Computed values

Calculations on the point defect Os_Zr in m-zirconia (defect charge of -2) with r2SCAN yield a Bader charge of O (one atom 3.7 Å from the defect's centre) of -1.36 e, a Bader charge of Zr (one atom 3.9 Å from the defect's centre) of 2.60 e, a Bader charge of O (one atom 4.3 Å from the defect's centre) of -1.37 e and a Bader charge of O (one atom 4.6 Å from the defect's centre) of -1.36 e.
With r2SCAN, we obtain for the Ga_Si–Na_i pair in α-quartz silica (charge 0, atom: O with 1 Si at 1.59 Å, 1 Ga at 1.85 Å and 1 Na at 2.16 Å, 1.8 Å from the defect) a Bader charge of O (ground state) of -1.52 e and a change in the Bader charge of O (from the perfect crystal) of 0.11 e.
Calculations on a surface O atom (bonded to 2 Hf, and to Si of the adsorbate; 0.4 Å below the adsorbate-free surface's top heavy atom) beside intact adsorbed SiF4 on monoclinic HfO2(001) after fluorination, with 7.6 F atoms/nm² in bridge sites (θ = 0.95 nm⁻²) with r²SCAN on r²SCAN+rVV10 geometries (remark: one of several forms of this termination; the surface is metastable, as it has a lower form; at best metastable, as a reacted form is lower) yield a Bader charge of O (ground state) of -1.43 e and a Bader charge of O (with the core hole, counting its charge) of -0.84 e.
Calculations on the Y_Al–V_Al pair in sapphire (alumina) (defect charge of -3) with r2SCAN yield a Bader charge of O (one atom 2.7 Å from the defect's centre) of -1.67 e, a Bader charge of O (one atom 3.0 Å from the defect's centre) of -1.54 e, a Bader charge of O (one atom 3.1 Å from the defect's centre) of -1.65 e, a Bader charge of O (one atom 3.5 Å from the defect's centre) of -1.64 e, a Bader charge of Al (one atom 3.9 Å from the defect's centre) of 2.51 e and a Bader charge of O (one atom 4.0 Å from the defect's centre) of -1.62 e.
With r2SCAN, we obtain for the Sr_La–H_i pair in hexagonal lanthanum oxide (P-3m1) (charge 0, atom: O with 1 H at 0.98 Å, 5 La at 2.72 to 2.95 Å and 1 Sr at 2.97 Å, 1.0 Å from the defect) a Bader charge of O (ground state) of -1.40 e and a change in the Bader charge of O (from the perfect crystal) of 0.04 e.